* clean m-HfO2(-111), one impact of a neutral 35 eV Ar atom, incident along the normal, aimed at a point 0.1 Å from the middle of the widest gap between the top atoms, on a line that passes 0.30 Å from O 2.0 Å below the top and 1.78 Å from Hf 1.5 Å below the top, slab at 0 K, depths below the host's highest atom, negative above it: r²SCAN molecular dynamics (remark: one trajectory, not a mean) E_kin of the slab at 28.9 fs 5.67 eV, E_kin of the slab at 39.9 fs 11.90 eV, E_kin of the slab at 83.1 fs 11.24 eV, E_kin of the slab at 115.8 fs 8.85 eV, E_kin of the slab at 130.3 fs 11.24 eV, E_kin of the slab at 158.8 fs 9.64 eV
* pristine Pt(111), one impact of a neutral 4 eV Xe atom, incidence angle 45° from the surface normal, impact parameters 1.63 and 1.95 Å to two top-layer Pt atoms, slab at 0 K, depth measured from the topmost host atom, positive inward: r²SCAN molecular dynamics (remark: one trajectory, not a mean) E_kin of the slab at 1.3 fs 0.00 eV, E_kin of the slab at 27.2 fs 0.00 eV, E_kin of the slab at 53.7 fs 0.00 eV, E_kin of the slab at 80.1 fs 0.00 eV, E_kin of the slab at 107 fs 0.01 eV, E_kin of the slab at 135.9 fs 0.07 eV
* clean Si(100)-p(2×2) with buckled dimers, one impact of a neutral 25 eV Ar atom, incidence along the surface normal, impact parameter 1.79 Å with respect to first-layer Si and 0.84 Å with respect to Si at 1.4 Å depth, surface temperature 0 K, depth counted downward from the top host atom: r²SCAN molecular dynamics (remark: one trajectory, not a mean) E_kin of the slab at 420.7 fs 8.85 eV, E_kin of the slab at 462.7 fs 6.96 eV
* pristine W(100), one impact of a neutral 15 eV He atom, projectile launched perpendicular to the surface, aimed to miss one top-layer tungsten atom by 1.87 Å and another by 1.94 Å, 0 K target, depths taken from the highest host atom, negative above it: r²SCAN molecular dynamics (remark: one trajectory, not a mean) E_kin of the slab at 0.5 fs 0.00 eV, E_kin of the slab at 2.9 fs 0.00 eV, E_kin of the slab at 5.4 fs 0.00 eV, E_kin of the slab at 7.9 fs 0.00 eV, E_kin of the slab at 10.6 fs 0.01 eV, E_kin of the slab at 13.6 fs 0.05 eV